First-principles data

With r²SCAN, we obtain for self-diffusion along the Σ9 (114)[1-10] symmetric tilt GB in fcc Cu (remark: this method missed its lab check) a diffusion activation energy along [1-10], including any defect formation of 1.15 eV, a diffusion activation energy along [22-1], including any defect formation of 1.48 eV and an activation energy difference relative to bulk diffusion, along the easiest direction of -0.81 eV.

With PBEsol, we obtain for Mo self-diffusion along the Σ5 (310)[001] symmetric tilt grain boundary in bcc Mo (remark: the same calculation in r2SCAN missed its lab check) a diffusion activation energy along [001], including any defect formation of 2.08 eV, a diffusion activation energy along [1-30], including any defect formation of 3.03 eV and an activation energy difference relative to bulk diffusion, along the easiest direction of -2.14 eV.